Computed values

Sn2SiHfO8 (space group Pmmm) by MACE-MPA-0 (machine-learned potential) (remark: doubtful: the cell and its end members may not have kept one structure) => energy of mixing from Sn3HfO8 and Si3HfO8 in the Pmmm structure 87.47 meV/atom